First-principles data

crystal & symmetry & system & method & remark & result \\
\hline
CdS (cadmium sulfide) & Cm & As-on-S substitution (site 4 of 6), sublattice concentration 1/24 & r2SCAN meta-GGA & doubtful: the moment doesn't fit the electron count, so bands are partly filled on this k-mesh & net spin magnetisation per cell 0.778 μ_B; highest spin magnetic moment among all atomic sites 0.289 μ_B \\
KH$_2$N & P2$_1$2$_1$2 & neutral N vacancy defect, cell size N$_{atoms}$ = 32 & DFT-LDA & doubtful: the moment doesn't fit the electron count, so bands are partly filled on this k-mesh & net spin magnetisation per cell 0.531 μ_B; highest spin magnetic moment among all atomic sites 0.013 μ_B \\
Y$_2$VO$_5$ & C2/c & P-on-vanadium substitution, sublattice concentration 1/4 & r2SCAN meta-GGA & - & net spin magnetisation per cell 4 μ_B; highest spin magnetic moment among all atomic sites 1.160 μ_B \\
NbAu2 & P6/mmm & Mn substituting for Nb, 1 in 9 & HSE12s & doubtful & net spin magnetisation per cell 4.847 μ_B \\
NaNiAsO$_4$ & P-1 & neutral O interstitial, cell size N$_{atoms}$ = 42 & DFT (PBEsol) & - & net spin magnetisation per cell 12 μ_B; highest spin magnetic moment among all atomic sites 1.565 μ_B \\
Zr$_2$TiGeO$_8$ & Imm2 & neutral Zr vacancy defect (site 1 of 2), cell size N$_{atoms}$ = 36 & r2SCAN meta-GGA & - & net spin magnetisation per cell 4 μ_B; highest spin magnetic moment among all atomic sites 1.176 μ_B \\
K$_2$NaCoN$_6$O$_{12}$ & Fm-3 & neutral Co-on-N antisite, cell size N$_{atoms}$ = 44 & r2SCAN+rVV10 & - & net spin magnetisation per cell 2 μ_B; highest spin magnetic moment among all atomic sites 1.460 μ_B \\
Rb2MgMnF6 & P4/mmm & Zn substituting for Mg, 1 in 4 & optB88-vdW & not the ground state & net spin magnetisation per cell 20 μ_B; highest spin magnetic moment among all atomic sites 4.593 μ_B \\